1. HfSe3 (001) grown on triclinic HfZrO4 (001) [baddeleyite (001)]: r2SCAN+rVV10 with HSE06 band edges valence band offset (HfSe3 relative to HfZrO4) 2.07 eV, conduction band offset (HfSe3 relative to HfZrO4) -2.47 eV